Computed values

[DFT (PBE)] cubic In3La [No. 221], (111) surface, 11.1-Å-thick slab: surface energy per unit area = 0.69 J/m²
[PET-OMat-S (machine-learned potential)] L10 FeNi, (110) surface, 8.7-Å-thick slab: surface energy per unit area = 2.49 J/m²
[PBE+U] orthorhombic NbTiO4 [No. 65], (010) surface, 6.8-Å-thick slab (remark: doubtful: it includes the strain energy of another functional's geometry): surface energy per unit area = 0.68 J/m²
[DFT (LDA)] rhombohedral Al4GaAs5 [No. 160], (11-20) surface, 8.1-Å-thick slab (remark: doubtful: it includes the strain energy of another functional's geometry): surface energy per unit area = 0.88 J/m²
[DFT (PBE)] orthorhombic BiSbTe3 [No. 71], (100) surface, 4.6-Å-thick slab: surface energy per unit area = 0.13 J/m²
[MACE-MPA-0 (machine-learned potential)] rhombohedral BaCP2 [No. 166], (10-10) surface, 4.5-Å-thick slab: surface energy per unit area = 0.22 J/m²
[DFT (PBE)] Au, (111) surface, 7.2-Å-thick slab: surface energy per unit area = 0.70 J/m² [lab value: Au (Fm-3m): mean surface energy = 1.35 J/m² (solid-vapor interface)]
[DFT (PBEsol)] β-Sn [I41/amd], (101) surface, 11.3 Å film (remark: doubtful: it includes the strain energy of another functional's geometry): surface energy per unit area = 0.46 J/m² [lab value: Sn (I41/amd): mean surface energy = 0.685 J/m² (at the melting point)]
[DFT (r2SCAN)] orthorhombic Ga3PAs2 [No. 44], (010) surface, 6.0-Å-thick slab (remark: doubtful: it includes the strain energy of another functional's geometry): surface energy per unit area = 0.78 J/m²
[PET-OMat-S (machine-learned potential)] monoclinic ReNbSi4 [No. 12], (100) surface, 7.9-Å-thick slab: surface energy per unit area = 1.82 J/m²
[DFT (PBEsol)] half-Heusler ScPdSb [F-43m], (110) surface, 8.9 Å film: surface energy per unit area = 1.39 J/m²
[MS2] trigonal SnO2 [No. 154], (0001) surface, 10.4-Å-thick slab (remark: doubtful: it includes the strain energy of another functional's geometry): surface energy per unit area = 0.57 J/m²